First-principles data

compound; system; theory; remark; result
amorphous Al2O3 surface with an OH density of 7.2 nm⁻²; "reaction [C8H18O3P]* + Mo(CO)6 → [C8H18O3P]Mo(CO)5* + CO at a full inhibitor layer of octylphosphonic acid (bound by OctPO3H2 → OctPO3H2*; 4.5 per nm²), less one molecule per cell,, A = 1.11 nm² per cell"; rev-vdW-DF2//r2SCAN+rVV10; "not checked against measurements; one patch of a glass that a learned potential made; the reference layer relaxed to a lower form; the slab has a lower form"; "ETS relative to the separated reactants 1.39 eV; Ea from the adsorbed state 1.90 eV; reaction energy from the separated reactants to the adsorbed products 1.32 eV; reaction energy to the fully separated products, referenced to the separated reactants 0.57 eV"
amorphous HfO2 with 6.7 OH per nm²; "reaction O-H* + GaMe3 → O-GaMe2* + CH4 (GaMe3 = trimethylgallium) at a full inhibitor layer of (dimethylamino)trimethylsilane (bound by SiMe3(NMe2) + H* → SiC3H9* + C2H7N; 2.5 per nm²), less one molecule per cell,, 1.19 nm² cell"; optB88-vdW//r2SCAN+rVV10; "not checked against measurements; one patch of a glass that a learned potential made"; "ETS relative to the separated reactants -0.74 eV; Ea from the adsorbed state 0.38 eV; increase in TS energy caused by the inhibitor, relative to the uninhibited surface, each at its best site -0.22 eV; reaction energy from the separated reactants to the adsorbed products -2.61 eV; reaction energy to the fully separated products, referenced to the separated reactants -2.30 eV"
amorphous SiO2 surface with an OH density of 4.1 nm⁻²; "reaction O-H* + Ru(EtCp)2 → O-Ru(EtCp)* + EtCpH (Ru(EtCp)2 = bis(ethylcyclopentadienyl)ruthenium) at a full inhibitor layer of (dimethylamino)dimethyl(octyl)silane (bound by SiMe2(nOct)(NMe2) + H* → SiC10H23* + C2H7N; 2.8 per nm²), less one molecule per cell,, A = 1.45 nm² per cell"; optB88-vdW//r2SCAN+rVV10; "not checked against measurements; an unconfirmed saddle; one patch of a glass that a learned potential made; the reference layer relaxed to a lower form; the slab has a lower form"; "ETS relative to the separated reactants 0.72 eV; Ea from the adsorbed state 1.92 eV"
wurtzite CoO(0001) with 5.7 bridging OH per nm² (a model of cobalt's native oxide); "reaction O-H* + MoO2Cl2 → O-MoO2Cl* + HCl at a full inhibitor layer of butylphosphonic acid (bound by BuPO3H2 → PC4H10O3* + H*; 2.8 per nm²), 1.40 nm² cell"; r2SCAN+rVV10; "not checked against measurements; an unconfirmed saddle; its electronic state is in doubt"; "ETS relative to the separated reactants -0.31 eV; Ea from the adsorbed state 0.83 eV; increase in TS energy caused by the inhibitor, relative to the uninhibited surface, each at its best site 1.33 eV"